Simulation summary

At the r2SCAN+rVV10 level, Ta₄Pd₃Se₁₂ (space group C2/m) shows a states at Fermi level with spin-orbit coupling of 0.36 per eV per atom.
At the r²SCAN level, ScAgSb₂ (space group P4/nmm) shows a states at Fermi level with spin-orbit coupling of 0.27 per eV per atom.
According to r²SCAN, La4Pd5Cu2 (space group P2/m) has an electrons per atom (filled shells, La 5d) of 2.1, a band centre from the Fermi level (filled shells, La 5d) of -2.42 eV, an electrons per atom (filled shells, La 4f) of 0.2, a band centre from the Fermi level (filled shells, La 4f) of -2.36 eV, an electrons per atom (filled shells, Pd 4d) of 9.3 and a band centre from the Fermi level (filled shells, Pd 4d) of -3.13 eV.
According to r2SCAN+rVV10, La5As4Te (space group C2/m) has a states at the Fermi level of 0.25 per eV per atom.